Computed values

compound	symmetry	system	method	remark	LTC at 300 K with the defect modelled solely by changes in interatomic force constants [W/m·K]
3C-silicon carbide	F$\bar{4}$3m, No. 216	Al at the C position (Al$_{\mathrm{C}}$), Q = +3 e, N$_{unpaired}$ = 2, Al shifted off the lattice site (quasi-interstitial with adjacent vacancy), free-carrier scattering omitted, N$_{defect}$ = 1 x 10^20 cm^-3	r2SCAN + T-matrix and Boltzmann transport	this method missed its lab check on dopants that give free carriers; the defect's scattering is probably a little low; leaves out scattering by the defect's spin or reorientation; may not be converged in the phonon mesh	184